Computed values

When CuNpO2(TeO3)2 (P-1, triclinic) is calculated with r2SCAN+U+rVV10, the shortest Te–O distance is 1.88 angstrom, the shortest Np–O distance is 1.89 angstrom and the shortest Cu–O distance is 1.93 angstrom. When PrNdGeI2 (P3m1, trigonal) is calculated with r2SCAN+rVV10, the shortest Nd–Ge distance is 3.00 angstrom, the shortest Pr–Ge distance is 3.02 angstrom, the shortest Nd–I distance is 3.24 angstrom and the shortest Pr–I distance is 3.26 angstrom. We ran r2SCAN+U+rVV10 on K2LiNiBr6 (R-3m, rhombohedral) and found that its shortest Ni–Br distance is 2.50 angstrom, its shortest Li–Br distance is 2.62 angstrom and its shortest K–Br distance is 3.49 angstrom. We ran DFT-r2SCAN on Sc4TiGa5 (P4/mmm) and found that its shortest Ti–Ga distance is 2.75 angstrom and its shortest Sc–Ga distance is 2.89 angstrom. When C10H22Cl4Se2Sn (C2/c) is calculated with r2SCAN+rVV10, the shortest C–H distance is 1.09 angstrom, the shortest C–Se distance is 1.96 angstrom and the shortest Sn–Cl distance is 2.41 angstrom. We ran DFT-r2SCAN on LaNi10Si2 (Immm, orthorhombic) and found that its shortest Ni–Si distance is 2.32 angstrom, its nearest-neighbour Ni–Ni distance is 2.35 angstrom and its shortest La–Ni distance is 2.78 angstrom. We ran DFT-r2SCAN on RbLiGeF6 (P312, trigonal) and found that its shortest Ge–F distance is 1.81 angstrom, its shortest Li–F distance is 2.03 angstrom and its shortest Rb–F distance is 2.79 angstrom. We ran DFT-r2SCAN on SrTiNi2 (P4/mmm, tetragonal) and found that its nearest-neighbour Ni–Ni distance is 2.48 angstrom, its shortest Ti–Ni distance is 2.55 angstrom and its nearest-neighbour Sr–Sr distance is 3.15 angstrom. When Ti6RhIr5 (C2/m, monoclinic) is calculated with DFT-r2SCAN, the shortest Ti–Ir distance is 2.64 angstrom and the shortest Ti–Rh distance is 2.68 angstrom. When YRh2Sn (P63/mmc, hexagonal) is calculated with DFT-r2SCAN, the shortest Rh–Sn distance is 2.68 angstrom and the shortest Y–Rh distance is 2.98 angstrom. When GeS (Pmma) is calculated with r2SCAN+rVV10, the shortest Ge–S distance is 2.24 angstrom. When C21H16N2O (Cc, monoclinic) is calculated with r2SCAN+rVV10, the shortest H–N distance is 1.02 angstrom, the shortest C–H distance is 1.08 angstrom, the shortest C–O distance is 1.24 angstrom and the nearest-neighbour C–C distance is 1.36 angstrom. We ran DFT-r2SCAN on YPtGe2 (Immm, orthorhombic) and found that its nearest-neighbour Ge–Ge distance is 2.38 angstrom, its shortest Pt–Ge distance is 2.48 angstrom and its shortest Y–Ge distance is 2.99 angstrom. We ran r2SCAN+rVV10 on Fr2LiAmI6 (Fm-3m, cubic) and found that its shortest Li–I distance is 2.94 angstrom, its shortest Am–I distance is 3.06 angstrom and its shortest Fr–I distance is 4.24 angstrom. When CsPuAu2Sb2 (P-3m1) is calculated with r2SCAN+rVV10, the shortest Au–Sb distance is 2.71 angstrom, the shortest Pu–Au distance is 3.19 angstrom and the shortest Cs–Sb distance is 3.88 angstrom. When ScP5 (P21/m, monoclinic) is calculated with DFT-r2SCAN, the nearest-neighbour P–P distance is 2.17 angstrom and the shortest Sc–P distance is 2.78 angstrom.